First-principles data

bare TiN(100) surface, reaction [C4H7O]* + Ru(dmbd)(CO)3 → [C4H7O]Ru(dmbd)(CO)2* + CO (Ru(dmbd)(CO)3 = tricarbonyl(2,3-dimethylbutadiene)ruthenium) at a full inhibitor layer of butanal (bound by butanal → C4H7O* + ½ H2; 5.6 per nm²), 1.78 nm² supercell
functional: optB88-vdW//r2SCAN+rVV10
remark: not checked against measurements; a spectator ligand has slipped on or left its metal
ETS − E(separated reactants): 2.22 eV
Ea from the adsorbed state: 3.09 eV
reaction energy from the separated reactants to the adsorbed products: 2.21 eV
reaction energy between isolated reactants and isolated products: 2.24 eV

θ-CuAl2 [I4/mcm], Rh on Al's site
functional: DFT-PBEsol
remark: not checked against measurements
trace of the relaxation volume tensor: -5.6 Å3
formation energy sensitivity to equibiaxial tensile strain in the (001) plane, ∂E_form/∂ε: -31 meV/%
formation energy change per unit tensile strain under [100] uniaxial stress: -10 meV/%

gaseous TiCl3Br, name: bromotrichlorotitanium
functional: r2SCAN-D4//ωB97X-D3(BJ)
remark: not checked against measurements
IP_ad: 10.65 eV
EA (vertical): 1.95 eV
adiabatic electron affinity: 2.48 eV
VDE (anion): 2.79 eV

a-HfO2 with an OH site density of 6.7 sites/nm², reaction C5H13O2Si* + H* → C3H8 + C2H6O2Si* at a full inhibitor layer of trimethoxy(propyl)silane (bound by Si(nPr)(OMe)3 + H* → SiC5H13O2* + CH4O; 2.5 per nm²), 1.19 nm² supercell
functional: transition-state theory on r2SCAN+rVV10
remark: this method missed its lab check on layers' densities and losses; one patch of a glass that a learned potential made; the loss may only thin the layer; with estimated vibrations
log10 of the net rate per site in s⁻¹ at 150 °C, for this reaction in the absence of competing ones: -12.2
log10 of the net rate per site in s⁻¹ at 250 °C, for this reaction in the absence of competing ones: -7.1
log10 of the net rate per site in s⁻¹ at 350 °C, for this reaction in the absence of competing ones: -3.7
log10 of the net rate per site in s⁻¹ at 450 °C, for this reaction in the absence of competing ones: -1.2

gas-phase dissociation disilazane → NSi2H6 + H
functional: r2SCAN-D4//ωB97X-D3(BJ)
remark: not checked against measurements
0 K bond dissociation energy: 4.42 eV

short-circuited Co(0001)/Hf0.5Zr0.5O2(111)/Co(0001) capacitor with a polar Pca2_1 film, 6 cation planes thick, ordered alloy, hcp Co strained to fit the film, abrupt single-domain model, polarization counted from cubic fluorite, at the interface that the polarization points toward
functional: r2SCAN+rVV10
remark: not checked against measurements
areal density of contacts between oxygen in the film and cobalt in the electrode: 11.0 per nm²
minimum distance between O in the film and Co in the electrode: 2.01 Å
mean contact distance between the film's oxygen and the electrode's cobalt atoms: 2.08 Å
areal density of contacts between hafnium in the film and cobalt in the electrode: 13.3 per nm²
minimum distance between Hf in the film and Co in the electrode: 2.84 Å
mean contact distance between the film's hafnium and the electrode's cobalt atoms: 3.09 Å

initially bare Si0.5Ge0.5(100), with buckled dimers (p(2×2)), after adsorbing 16.3 F per nm², 1.23 nm² surface cell
functional: RPBE//r2SCAN+rVV10
remark: a rebuilt layer, which a real surface needn't reach; one random arrangement of the alloy; r2SCAN+rVV10 missed its lab check on level shifts
ΔE_vac vs. the unmodified surface (referenced to the potential deep in the slab): 1.17 eV

Si-doped wurtzite AlN with Si on 6.25% of cation sites and charge-compensating vacancies on 2.08% of cation sites, (0001) thin film under +1% biaxial strain, one quasirandom Al44Si3N48 supercell, monodomain state
functional: DFT (r2SCAN)
remark: the same calculation in r2SCAN+rVV10 missed its lab check
d33,f along the film normal: 4.77 pm/V

beta-brass (CuZn) [Pm-3m], (111) top surface, current along [10-1], single crystal with fully diffuse surfaces
functional: r2SCAN + a Boltzmann size-effect model
remark: not checked against measurements; its bulk resistivity comes from a calculation that missed its lab check
ρ(295 K) of a square wire, w = h = 5 nm: 20.4 uOhm cm
ρ(295 K) of a square wire, w = h = 10 nm: 11.9 uOhm cm
ρ(295 K) of a square wire, w = h = 20 nm: 7.69 uOhm cm

surface reaction HCHO_ads → CH2_ads + O_ads on single-crystal Pt(111)
functional: harmonic transition-state theory on rev-vdW-DF2
remark: this method missed its lab check on barriers
log10 of the forward rate constant in s⁻¹ at 200 °C: -2.0
log10 of the forward rate constant in s⁻¹ at 300 °C: 0.7
log10 of the forward rate constant in s⁻¹ at 400 °C: 2.6
common logarithm of the rate constant of the back reaction in s⁻¹ per site, at 300 °C and unit coverages: 2.0
log10 of the reactive sticking probability at 300 °C: -11.1

Al2Ti [Cmmm, No. 65], in the setting with a < b
functional: DFT-PBEsol
remark: not checked against measurements
Sharvin conductance per unit area through the (111) plane: 0.423 ×10¹⁵ S/m²
orientation-averaged ballistic conductance per unit area: 0.401 ×10¹⁵ S/m²

adsorbed NH3 on a fluorinated α-Al2O3 (0001) surface carrying 15.3 bridging F atoms per nm², coverage 0.73 × 10¹⁴ cm⁻², molecular state
functional: r2SCAN+rVV10
deformation energy of the surface: 0.06 eV
adsorbate preparation energy: 0.00 eV
interaction energy between the distorted adsorbate and distorted surface: -0.25 eV
non-local van der Waals contribution to the adsorption energy: -0.09 eV
adsorption-induced change in zero-point energy: 0.04 eV
highest harmonic wavenumber of the adsorbate: 3589 cm-1